DFT results

crystal & symmetry & theory & volume [Å³/atom] \\
\hline
Zr3PbO4F6 & Fm-3m & DFT-r2SCAN & 11.7 \\